- CsLiFeS2 (Cmme): r2SCAN volume 23.4 Å³/atom
- Zr2TiPd4As4 (Pm): r2SCAN volume 17.8 Å³/atom
- Cu2Au5Si (Cmcm): r2SCAN volume 15.7 Å³/atom
- La12Cu5Bi (Immm): r2SCAN volume 30.2 Å³/atom
- Mn2Pd9Ga (P4/mmm): r2SCAN volume 14.8 Å³/atom
- FeCoB (Pmma): r2SCAN volume 9.1 Å³/atom
- Fr3PtO4 (I4/mmm): r2SCAN volume 24.5 Å³/atom
- SnB5O7F3 (Cmc21): r2SCAN volume 10.9 Å³/atom
- NaLi2IrCl8 (P-1): r²SCAN+rVV10 volume 22.4 Å³/atom
- LaRhCu (Imma): r2SCAN volume 18.3 Å³/atom
- CaAgZn (Ima2): r2SCAN volume 21.7 Å³/atom
- Ba6PdS5 (C2/m): r²SCAN+rVV10 volume 32.8 Å³/atom
- TiVWAl (F-43m): r2SCAN volume 15.2 Å³/atom
- Ba3Bi2Te2S4 (R-3m): r²SCAN+rVV10 volume 32.3 Å³/atom
- Ca2Rh5ZnAs2 (P4/mbm): r2SCAN volume 16.4 Å³/atom
- KAgPb2I6 (R3): r²SCAN+rVV10 volume 41.1 Å³/atom